PtSi2P4 [P2/m] | r²SCAN+rVV10 | density 4.67 g/cm^3 | decomposition energy ΔEd (compound minus competing phases) 102 meV atom⁻¹ | atomisation energy per atom 4.62 eV per atom | N(EF) 0.13 per eV per atom
BiAsS3 [P21/c] | r²SCAN+rVV10 | density 5.28 g/cm^3 | decomposition energy ΔEd (compound minus competing phases) 16 meV atom⁻¹ | atomisation energy per atom 3.26 eV per atom
ReMnGe2 [P21/m] | r2SCAN | density 10.24 g/cm^3 | decomposition energy ΔEd (compound minus competing phases) 59 meV atom⁻¹ | atomisation energy per atom 4.65 eV per atom | N(EF) 0.39 per eV per atom
InMoO3 [P4/nmm] | r2SCAN | density 5.55 g/cm^3 | decomposition energy ΔEd (compound minus competing phases) 240 meV atom⁻¹ | atomisation energy per atom 4.95 eV per atom